Simulation summary

| Crystal | Symmetry | System | Functional | Remark | Result | lab value |
|---|---|---|---|---|---|---|
| Ag6SnSb | Pmm2 | - | AM05 | - | density of electronic states g(E) within roughly 0.4 eV on either side of the Fermi level 0.256 states/eV per atom | - |
| orthorhombic NbCoPtAl | F222 | - | PBEsol | - | net magnetic moment μ 0.25 Bohr magnetons per atom | - |
| monoclinic Ba3Zn2P4 | C2/m | gallium at the zinc position, substituted fraction x = 1/8 | r2SCAN | - | lattice parameter a 16.50 Å; lattice constant b 4.384 Å; unit cell dimension c 7.067 Å; average distance from the dopant site to its 4 nearest neighbors 2.488 Å; relative change in volume per atom 0.075 % | - |
| tetragonal CrNiN2 | I-42d | neutral chromium monovacancy, cell size N_atoms = 32 | AM05 | - | density of electronic states g(E) within roughly 0.4 eV on either side of the Fermi level 0.625 states/eV per atom; total magnetic moment per cell 0.001 μB; largest atomic spin magnetic moment 0.003 μB | - |
| HfMoN | P3m1 | - | r2SCAN | - | lattice parameter a 3.148 Å; unit cell dimension c 4.787 Å | - |
| trigonal Pt4Cu2Al9 | P3m1 | neutral platinum monovacancy (site 1 of 4), cell size N_atoms = 45 | PBEsol | - | density of electronic states g(E) within roughly 0.4 eV on either side of the Fermi level 0.204 states/eV per atom | - |
| orthorhombic V11Ir | Immm | - | PBEsol | without LO-TO splitting | highest-frequency Γ mode without LO–TO splitting 305 1/cm | - |
| tetragonal Zr2PdGe2 | P4/mbm | (100)-oriented surface, film thickness 13.2 Å | v2-sregTM | - | WF 3.50 eV | - |
| Mg3CdCu6Ga2 | P3m1 | - | PBEsol | - | average volume per atom 14.4 Å³/atom | - |
| tetragonal ordered PbSe0.5Te0.5 | I41/amd | (100)-oriented surface, film thickness 6.3 Å | LDA | - | electron affinity 3.52 eV | - |
| monoclinic Y2Hf2N3 | C2/m | neutral nitrogen monovacancy (next to 3 Hf and 3 Y), cell size N_atoms = 35 | HISS | - | density of electronic states g(E) within roughly 0.4 eV on either side of the Fermi level 0.314 states/eV per atom | - |
| tetragonal Zr3GeO8 | I-42m | molybdenum at the germanium position, substituted fraction x = 1/4 | HSE06 | doubtful | calculated max. energy gap near EF 3.184 eV | - |
| LiNbO2 | P63/mmc | Na substituting for Li, 12.5% Na | r2SCAN | - | lattice parameter a 2.912 Å; unit cell dimension c 10.57 Å; average distance from the dopant site to its 6 nearest neighbors 2.202 Å; relative change in volume per atom 2.117 % | - |
| monoclinic Ti8N3O | C2/m | neutral nitrogen interstitial, relative to the pure elements, supercell of 36 atoms | LDA | doubtful: it includes the strain energy of another functional's geometry | ΔEf -4.79 eV | - |
| tetragonal potassium niobate (KNbO3) | P4mm | - | DD-RSH-CAM+SOC | - | calculated max. energy gap near EF 3.846 eV; calculated gap between the highest occupied and lowest unoccupied levels 3.846 eV | - |
| rhombohedral ZnIn2SnO6 | R3 | neutral tin interstitial, cell size N_atoms = 40 | HSE06 | - | calculated max. energy gap near EF 1.334 eV; calculated gap between the highest occupied and lowest unoccupied levels 1.085 eV | - |
| orthorhombic strontium stannate | Pnma | bismuth at the tin position, substituted fraction x = 1/8 | HSE06 | - | calculated max. energy gap near EF 1.645 eV; calculated gap between the highest occupied and lowest unoccupied levels 0.506 eV; total magnetic moment per cell 1 μB; largest atomic spin magnetic moment 0.171 μB | SrSnO3 (Pnma): optical gap 3.88 eV (298 K, direct allowed transition, undoped, UV-visible absorption) |
| IrRh4 | I4/m | (110) surface, 8.5 Å film | HSE06 | - | calculated band gap Eg 0.00 eV | - |
| BaSr2Zn4 | Immm | (100) surface, 11.0 Å film | HSE06 | - | calculated band gap Eg 0.00 eV | - |
| triclinic KSn2Se2S2 | P1 | - | r2SCAN | - | hole effective mass (harmonic mean over directions) 2.225 m₀; E_mix (ref. KSn2Se4 and KSn2S4, both Cm) 3.539 meV per atom | - |
| tetragonal YCo2Ge2 | P4/nmm | - | r2SCAN | - | density of electronic states g(E) within roughly 0.2 eV on either side of the Fermi level 0.713 states/eV per atom | - |
| hexagonal Ta2W2MoN5 | P-6m2 | neutral nitrogen monovacancy (next to 3 Mo and 3 W), cell size N_atoms = 40 | PBEsol | - | density of electronic states g(E) within roughly 0.4 eV on either side of the Fermi level 0.324 states/eV per atom | - |
| monoclinic Ti4Mo3 | C2/m | (100)-oriented surface, film thickness 9.5 Å | PET-OMat-S (machine-learned potential) | - | surface energy σ 2.36 J/m^2 | - |
| MnSiGe | Fmm2 | - | HSE12s | - | calculated band gap Eg 0.00 eV | - |